Simulation summary

1. silver cadmium aluminum telluride (AgCd₂AlTe₄) (Pm): DFT (r2SCAN) theoretical density 5.463 g/cm³, nearest-neighbor distance averaged over all atoms 2.703 Å
2. bismuth cobalt iron oxide (Bi₂CoFeO₆) (R3): DFT (PBEsol) magnetic moment per atom 0.5 Bohr magnetons per atom
3. NbWS₃Se (P3m1), (0001) plane strained biaxially by +1.2%: PBE+D3(BJ) unit cell dimension a 3.296 Å, c 12.07 Å, theoretical density 6.609 g/cm³, nearest-neighbor distance averaged over all atoms 2.464 Å, shortest Se–neighbor distance in the first coordination shell 2.547 Å, longest Se bond length in the first coordination shell 2.547 Å
4. W₂Mo intermetallic (P3̄m1): DFT (PBE) atomic volume 16 Å³ per atom